We ran r²SCAN on ZnMnGa4S8 [P-4] and found that its m*_DOS (electrons) is 0.58 mₑ, its CB effective density of states at 300 K is 1.1e+19 cm⁻³, its energy offset of the next same-spin conduction band is 0.28 eV, its hole effective mass mp* is 4.5 mₑ, its effective hole mass for density of states calculations is 5.1 mₑ and its effective density of states in the valence band at 300 K is 2.9e+20 cm⁻³.
We ran r²SCAN on La5CuPb3 [P63/mcm, No. 193] and found that its stiffness coefficient c11 is 96.3 GPa, its stiffness coefficient c12 is 40.5 GPa, its stiffness coefficient c13 is 32.8 GPa, its stiffness coefficient c33 is 55.0 GPa and its stiffness coefficient c44 is 23.3 GPa.
When HfZr2 [Cmcm, No. 63] is calculated with r²SCAN, the plasma frequency is 3.64 eV, the vF,rms is 4.07 ×10⁵ m/s, the resistivity–mean free path product (ρλ) is 16.0 ×10⁻¹⁶ Ω m², the minimum unscreened plasma frequency is 3.44 eV, the largest principal plasma frequency is 3.97 eV and the resistivity × MFP along the best axis is 12.3 ×10⁻¹⁶ Ω m².
We ran r²SCAN on CeMg2TiN4 [Pmn21, No. 31] and found that its r2SCAN band gap without spin-orbit coupling is 1.60 eV.